HSE06 on r²SCAN geometries gives a Ga atom (bonded to 4 O at 1.81 to 1.90 Å) in amorphous Ga-Zn-O with Ga:Zn = 5:1 (defect-free, quenched sample 8) (remark: such values missed their lab check; a learned potential made the glass) a quadrupole interaction constant C_Q of the ⁷¹Ga nucleus of -18.5 MHz.

HSE06 on r²SCAN geometries predicts that a Ga atom (bonded to 5 O; 3.81 Å from the defect) at an O vacancy holding one H (charge -1; as H on metal; the missing O was bonded to 2 In, 1 Ga and 1 Zn; nearest metals Zn at 1.8 Å, Ga at 2.0 Å, In at 2.2 Å, In at 2.6 Å and In at 3.3 Å) in In-Ga-Zn oxide (amorphous, 3:2:1 metal atomic ratio) (remark: such values missed their lab check; a learned potential made the glass; it may ionize in a larger cell; metals trap two of the electrons, and in HSE06 such forms are almost never as stable as charge +1; includes a lasting rearrangement of the glass) has a quadrupole interaction constant C_Q of the ⁷¹Ga nucleus of -18.7 MHz.

HSE06 on r²SCAN geometries predicts that a Ga atom (bonded to 4 O; 3.84 Å from the defect) at an O vacancy holding one H (charge +1; as H on metal; the missing O was bonded to 1 In, 2 Ga and 1 Zn; nearest metals Ga at 1.8 Å, Zn at 2.1 Å, Ga at 2.3 Å, In at 2.4 Å and Ga at 3.5 Å) in In-Ga-Zn oxide (amorphous, 1:4:1 metal atomic ratio) (remark: such values missed their lab check; a learned potential made the glass; the sign means little, as η is near 1) has a quadrupole interaction constant C_Q of the ⁷¹Ga nucleus of 19.4 MHz.

HSE06 on r²SCAN geometries predicts that a Ga atom (bonded to 6 O at 1.86 to 2.17 Å) in amorphous In-Ga-O with In:Ga = 2:1 (defect-free, quenched sample 8) (remark: such values missed their lab check; a learned potential made the glass) has a quadrupole interaction constant C_Q of the ⁷¹Ga nucleus of -27.1 MHz.

r²SCAN predicts that a Ga atom (bonded to 5 O; 3.92 Å from the defect) at an O vacancy (charge +2; the missing O was bonded to 1 In and 2 Ga; nearest metals Ga at 2.0 Å, Ga at 2.3 Å, In at 2.5 Å, Ga at 2.9 Å and Ga at 3.1 Å) in amorphous In-Ga oxide (In:Ga = 1:2) (remark: such values missed their lab check; a learned potential made the glass) has a quadrupole interaction constant C_Q of the ⁷¹Ga nucleus of 23.4 MHz and an electric-field-gradient (EFG) asymmetry η of 0.29.

HSE06 on r²SCAN geometries predicts that a Ga atom (bonded to 4 O; 3.95 Å from the defect) at interstitial H (charge -1; as H on metal; nearest metals Zn at 1.6 Å, Ga at 1.7 Å, Ga at 3.2 Å, Ga at 3.5 Å and Zn at 3.6 Å) in amorphous In-Ga-Zn oxide (In:Ga:Zn = 2:3:1) (remark: such values missed their lab check; a learned potential made the glass; usually not the lowest form at this charge) has a quadrupole interaction constant C_Q of the ⁷¹Ga nucleus of 18.2 MHz.

LAK on r²SCAN geometries predicts that a Ga atom (bonded to 4 O; 3.19 Å from the defect) at an O vacancy with one H 2.5 Å away (charge -1; as H on metal; the missing O was bonded to 3 In; the metals nearest to the vacant site are In at 1.6 Å, In at 1.9 Å, In at 2.2 Å, Ga at 3.2 Å and In at 3.5 Å) in amorphous In-Ga-O with In:Ga = 1:1 (remark: such values missed their lab check; a learned potential made the glass; metals trap two of the electrons, and in HSE06 such forms are almost never as stable as charge +1) has a quadrupole interaction constant C_Q of the ⁷¹Ga nucleus of 19.3 MHz.

HSE06 on r²SCAN geometries predicts that a Ga atom (bonded to 4 O; to 5 O without the defect; 2.93 Å from the defect) at interstitial H (charge +1; as a hydroxyl; nearest metals Ga at 2.4 Å, Ga at 2.6 Å, Ga at 2.9 Å, Ga at 2.9 Å and In at 3.1 Å) in amorphous In-Ga-O with In:Ga = 1:5 (remark: such values missed their lab check; a learned potential made the glass; includes a lasting rearrangement of the glass) has a quadrupole interaction constant C_Q of the ⁷¹Ga nucleus of 23.8 MHz.